DFT results

We ran PBEsol on orthorhombic Bi2Se3 [Pnma] (+0.75% biaxial strain in the (001) plane) and found that its energy difference ΔE with respect to the unstrained lattice is 0.521 meV per atom and its average in-plane normal stress (+ tensile, − compressive) is 0.425 GPa.